Computed values

An O atom (neighbours Ga at 1.94 Å (which has 5 O), Ga at 1.99 Å (5 O), Zn at 2.06 Å (4 O), In at 2.22 Å (6 O); H at 2.24 Å; 2.24 Å from the defect) at interstitial H (charge 0; as H on metal; nearest metals In at 2.0 Å, Ga at 2.1 Å, Ga at 2.7 Å, Ga at 2.7 Å and In at 2.8 Å) in a-InGaZnO4 (cooling rate 3 K/ps) was studied in LAK on r2SCAN geometries (remark: a learned potential made the glass; the structure isn't a minimum in HSE06; this form is never the stable one in HSE06), where its net s spin on the atom (in its PAW sphere) equals 0.003 electrons and its net p spin on the atom (in its PAW sphere) equals 0.078 electrons.

gaseous Cu(dmap) (name: (1-dimethylamino-2-propoxo)copper) was studied in ωB97M-V without VV10//ωB97X-D3(BJ) (remark: not checked against measurements), where its mean static electronic polarizability equals 14.6 Å³.

the gas-phase dissociative ionization e⁻ + CH2(SiMe3)2 → (CH3)2SiCH2Si(CH3)3⁺ (rearranged) + CH3 + 2 e⁻ (parent molecule: bis(trimethylsilyl)methane) was studied in r2SCAN-D4//ωB97X-D3(BJ) (remark: not checked against measurements), where its thermochemical threshold energy at 0 K equals 9.33 eV.

Within PBEsol on r2SCAN geometries, vacancy-assisted Al migration in HfN (space group Fm-3m) (occupying the Hf lattice site, associated with a missing Hf atom) (remark: not checked against measurements; activation energies built on it missed their lab check) is found to have a migration barrier (in all three dimensions) of 4.47 eV and a top of the highest hop in which the guest moves (above the lowest guest-vacancy pair) of 2.09 eV.